Formula; Symmetry; Case; Theory; Remark; Result
Zn substituting for W in free-standing monolayer 2H-WS2; -; -; HSE06; "a lower bound, as the guest's own compounds aren't counted; not checked against measurements"; "formation energy when neutral (W-rich, with Zn from hcp Zn) 5.48 eV; formation energy when neutral (S-rich, with Zn from hcp Zn) 2.74 eV"
dissociation step *CH3C(CH2)N → *CH3CN + *CH2 on the (111) facet of Cu; -; -; harmonic transition-state theory on optB88-vdW//rev-vdW-DF2; the same calculation in rev-vdW-DF2 missed its lab check on barriers; "log10 of the forward rate constant in s⁻¹ (200 °C) -0.8; log10 of the forward rate constant in s⁻¹ (300 °C) 1.8; log10 of the forward rate constant in s⁻¹ (400 °C) 3.6; log10 of the backward rate constant in s⁻¹ (300 °C, per site at unit coverages) 7.6"
the gas-phase reaction SiCl(CH3)3 + Si(NH2)3 → Si(CH3)3 + SiCl(NH2)3; -; "second reactant: a molecular model of a K centre, which is a threefold Si with an unpaired electron; surface modeled: silicon nitride"; CCSD(T)//ωB97X-D3(BJ); not checked against measurements; reaction enthalpy at 298 K -9.9 kJ/mol
hydroxylated rutile SnO2(110), with 4.7 terminal OH and 4.7 bridging OH per nm²; -; "surface O atom (bonded to 3 Sn; 1.8 Å below the surface's top heavy atom; one of 6 alike)"; r²SCAN ΔSCF on r²SCAN+rVV10 geometries; its lab check passed, but had no case like this; "core-level O 1s binding energy (from the vacuum level, calibrated to one measured line) 536.32 eV; core-level O 1s binding-energy shift (relative to the substrate's own line) 0.32 eV; initial-state part of the O 1s shift (relative to the substrate's own line) 0.20 eV; final-state (screening) part of the O 1s shift (relative to the substrate's own line) 0.12 eV"
an isolated pair of neutral V and Mn atoms; -; lowest electronic state found, relative to the separate atoms; scalar-relativistic CCSD(T); not checked against measurements; "interaction energy (0.25 Å apart) 6562.7 eV; interaction energy (0.3 Å apart) 4196.6 eV; interaction energy (0.35 Å apart) 2813.7 eV; interaction energy (0.4 Å apart) 1976.3 eV; interaction energy (0.45 Å apart) 1441.9 eV; interaction energy (0.5 Å apart) 1050.3 eV"
low-density amorphous structure of InGaZnO4 at 5.24 grams per cubic centimetre; -; In atom (bonded to 6 O at 2.08 to 2.54 Å), no defects, quench #5; r²SCAN with semicore states; "such values missed their lab check, which had only other elements; a learned potential made the glass"; quadrupole coupling C_Q of ¹¹⁵In 177 MHz
AlMe3 adsorbed on W(110), with half a layer of O in threefold hollows (2×1); -; coverage 0.88 per nm², reacted: split into AlC2H6 (on O) and CH3 (on W), 1 Al-C bond opened; r²SCAN+rVV10; "not checked against measurements; counts from the monomer, though the vapour can be largely dimers; other products may be lower"; reactive adsorption energy from the gas (negative if exothermic) -2.45 eV
the reactant complex of the gas-phase oxidative addition Ru(CO)3 + N2H4 → Ru(NH2)2(CO)3; -; singlet; ωB97X-D3(BJ); -; "entropy at 298 K and 1 bar relative to the separated reactants -161.6 J/(mol K); total Hirshfeld charge on the first reactant's atoms -0.23 e"
amorphous In-Ga-Zn oxide (In:Ga:Zn = 2:1:1); -; "In atom (bonded to 6 O; 2.98 Å from the defect) at interstitial H (charge +1; as a hydroxyl; nearest metals Zn at 2.5 Å, Ga at 2.5 Å, In at 2.6 Å, Ga at 2.7 Å and In at 2.8 Å)"; r2SCAN; "such values missed their lab check, which had only other elements; a learned potential made the glass"; "quadrupole coupling C_Q of ¹¹⁵In 232 MHz; field-gradient asymmetry η 0.43"
loss of one B atom from adsorbed BBB to the surface, forming B2* and B*, on Si-terminated NbSi2(10-12); -; -; r²SCAN+rVV10//rev-vdW-DF2; "not checked against measurements; the surface itself rearranges"; reaction energy (each species adsorbed separately) -0.09 eV
freestanding (-101)-oriented monoclinic HfO2 (P21/c) thin film with a thickness of 8 cation layers; -; both in-plane lattice parameters strained by +3%, bare faces; r²SCAN+rVV10; not checked against measurements; "mean bond length of O bound to 2 cations (at the surface) 2.01 Å; mean Bader charge of O bound to 2 cations (at the surface) -1.30 e; mean bond length of O bound to 3 cations (at the surface) 2.11 Å; mean Bader charge of O bound to 3 cations (at the surface) -1.31 e"
reaction TiH(N(CH3)2)2Cl* → Ti(N(CH3)2)2Cl* + H* on Al-terminated Al3Ti(110); -; -; RPBE//rev-vdW-DF2; this method puts whole depositions too far uphill; reaction energy (each species adsorbed separately) 0.21 eV
aqueous Sc-O scission with HF as the etching species (ScF2(H2O)-OSc(OH)2(H2O) cluster for Sc2O3); -; 3 additional explicit waters, etchant concentration 1 mol/L, via initial coordination of the entering group to the metal; ωB97M-V/SMD//B3LYP-D4; "this method missed its lab check; rough, as its top isn't a saddle; the metal has fewer neighbors than in many solids, so may react far more easily than its film; the metal may hold too few waters; ωB97M-V's barriers on metals are below measured ones; forms with a further bridge, which can be much lower, were left out"; "gas-phase electronic part of the Gibbs energy barrier at 25 °C 90.3 kJ/mol; continuum solvation part of the Gibbs energy barrier at 25 °C -42.3 kJ/mol; zero-point part of the Gibbs energy barrier at 25 °C 1.8 kJ/mol; thermal enthalpy part of the Gibbs energy barrier at 25 °C -3.4 kJ/mol; entropic (-TΔS) part of the Gibbs energy barrier at 25 °C 6.5 kJ/mol"
gas-phase dissociative electron attachment e⁻ + Ge(OH)(dmap) → Ge(dmap)⁻ (rearranged) + OH; -; dmap: 1-dimethylamino-2-propoxo; B2GP-PLYP-D3(BJ)//ωB97X-D3(BJ); not checked against measurements; thermochemical threshold energy at 0 K 4.46 eV
2H-WSe2; P63/mmc; C on Se's site, in the growth that favours it most, with chemical potentials relative to the elements of 0 eV for C and -0.72 eV for Se; r²SCAN+rVV10 with HSE06 band edges; "the defect may not keep this charge in a larger cell; not checked against measurements"; formation energy with Fermi level at valence band top (charge -2) 5.14 eV
AlNi; No. 221; Si substituting for Ni (SiNi); optB86b-vdW on r²SCAN geometries; not checked against measurements; solution energy (against bulk Si and bulk Ni) 2.09 eV
monolayer MoS2, after replacing 5.7 S per nm² by 2 O each; -; 1.40 nm² cell; r²SCAN+rVV10; a rebuilt layer, which a real surface needn't reach; number of broken back bonds in the cell 6
GaSb; -; Te substituting for Sb (TeSb), q = +1, n_def = 1 × 10²⁰ cm⁻³, no scattering by free carriers; PBEsol (partly with r²SCAN force constants) + T-matrix and Boltzmann transport; "the same calculation in r2SCAN missed its lab check on dopants that give free carriers; the host's gap nearly or wholly closes in this functional"; lattice thermal conductivity at 300 K (with only the defect's mass change) 29.9 W/(m K)
TiN; No. 225; constant hydrostatic P = −2 GPa, tension ∥ [111], other σ_ij relaxed, σ and ε referenced to the state under P alone; RPBE; -; "true tensile stress (at 1% tensile strain) 3.99 GPa; true tensile stress (at 2.5% tensile strain) 9.84 GPa; true tensile stress (at 5% tensile strain) 19.3 GPa; true tensile stress (at 7.5% tensile strain) 28.2 GPa; true tensile stress (at 10% tensile strain) 36.8 GPa; true tensile stress (at 12.5% tensile strain) 44.9 GPa"
a-InGaZnO (In:Ga:Zn = 1:3:2); -; "O atom (neighbours Ga at 1.82 Å (which has 4 O), Ga at 1.87 Å (5 O), Zn at 2.01 Å (5 O); 3.31 Å from the defect) at an O vacancy (charge +2; the missing O was bonded to 1 In, 1 Ga and 1 Zn; nearest metals In at 2.4 Å, Zn at 2.4 Å, Ga at 3.2 Å, Ga at 3.3 Å and In at 3.4 Å)"; r²SCAN ΔSCF; "not checked against measurements; a learned potential made the glass; includes a lasting rearrangement of the glass; without the cell's charged background, about 0.2 eV higher per unit of positive charge"; core-level O 1s binding-energy shift (relative to its element's mean in the defect-free film) -0.49 eV
C dangling bond back-bonded to three Si atoms near the interface of SiO2 on the polar (0001) and (000-1) faces of 4H-SiC; -; 0.8 Å into the 4H-SiC from interface 2, the C face, (000-1), of 4H-SiC against SiO2, total charge -1, reaction: C-H + H in a bond of the channel → bare C + H2; r2SCAN; "one path at one site in one model; the bonds that change differ from those named; an end point may not be fully relaxed; the reactants have a lower arrangement; the same calculation in HSE06 missed its lab check"; energy of the initial state relative to the neutral dangling bond alone, H2 in the gas and an electron at the conduction edge of 4H-SiC 1.17 eV
dissociation of adsorbed CH3CH2I into adsorbed C2H5 and I on Co(0001); -; -; rev-vdW-DF2; not checked against measurements; reaction energy (each species adsorbed separately) -1.29 eV
GeH4 adsorbed on the α-cristobalite SiO2 (101) surface with 2.4 OSiMe3 nm⁻² and 2.4 OH nm⁻²; -; molecular adsorbate, areal density 0.61 nm⁻²; r²SCAN+rVV10; one of several forms of this termination; "deformation energy of the surface 0.02 eV; deformation energy of the adsorbate 0.00 eV; interaction energy of the deformed adsorbate and surface -0.30 eV; nonlocal dispersion term of the adsorption energy -0.23 eV; zero-point energy change on adsorption 0.05 eV; highest harmonic wavenumber of the adsorbate 2194 cm-1"
BN* → B* + N* on Ru(10-15); -; -; optB88-vdW//rev-vdW-DF2; the same calculation in rev-vdW-DF2 missed its lab check; activation barrier from the adsorbed reactant 1.51 eV